{"formula": "α-cristobalite SiO2(101) with 4.9 single silanols per nm²", "case": "reaction O-Ru(C5H5)(CO)2* + H2O → O-Ru(OH)(CO)2* + CpH (co-reactant's ligand exchange; following O-H* + RuCpEt(CO)2 → O-Ru(C5H5)(CO)2* + C2H6; the grafted Ru is bonded to one O of the surface), 1.63 nm² cell", "xc": "transition-state theory on r2SCAN+rVV10", "remark": "this method missed its lab check on barriers; the products lie above the transition state", "base-10 logarithm of the rate constant (s⁻¹) at 300 °C, with the adsorbed state as the initial state": -0.7, "base-10 logarithm of the rate constant (s⁻¹) at 400 °C, with the adsorbed state as the initial state": 1.3}